Computed values

| formula | space group | case | theory | remark | result | experiment |
|---|---|---|---|---|---|---|
| Ti6SeS5 | P-6m2 | (0001) plane strained biaxially by -1.5% | DFT-PBEsol | - | strain along the (0001) plane normal 0.987 % | - |
| Ti5Ge3 | P63/mcm | ε_[0001] = -1.5%, uniaxial | DFT-PBEsol | - | calculated band gap Eg 0.0 eV | unstrained Ti5Ge3 (P63/mcm): band gap 0 eV (metallic, no gap) |
| calcium ruthenium trioxide | Cmcm | - | DFT (LDA) | doubtful: it includes the strain energy of another functional's geometry | formation energy from the elements -2.3 eV per atom | - |
| Ba2ScTaO6 | Pmm2 | - | SCAN | - | atomic volume 14 Å³/atom | - |
| white tin (tin) | - | (001) plane strained biaxially by -1.5% | TPSS | - | density of states within about 0.2 eV of the Fermi energy 0.463 states/eV per atom; average Fermi velocity 12.78 10⁵ m/s; strain-induced change in total energy 4.653 meV per atom; mean in-plane stress σ∥ (positive = tensile) -1.951 GPa | - |
| ZrTi3O8 | P-4m2 | - | GW (G₀W₀@PBEsol) | - | calculated band gap Eg 3.7 eV | - |
| LiTaN2 | R-3m | - | mBJ | - | effective mass of electrons 0.81 m0 | - |
| BaPbPI | Pmm2 | - | rev-vdW-DF2 | doubtful: the gap is so narrow that the bands may be crossed or inverted | calculated band gap Eg 0.0 eV | - |
| SrAl2HfO6 | R32 | - | DFT (LDA) | doubtful | direction-averaged hole mass mh (harmonic mean) 1.053 m0 | - |
| C15 TaV2 | - | (001) plane strained biaxially by -4.5% | DFT-PBEsol | - | density 11.18 g/cm3; mean nearest-neighbour (NN) spacing 2.525 angstrom; distance from tantalum to the closest atom in its first coordination shell 2.817 angstrom; longest Ta–neighbour distance in the first coordination sphere 3.025 angstrom; strain along the (001) plane normal 5.260 % | - |
| CaPb2Zr3O9 | Amm2 | - | revPBE | - | calculated band gap Eg 3.3 eV | - |
| Cd2FeAsO6 | Cmc21 | - | PBE+U | - | atomic volume 14 Å³/atom | - |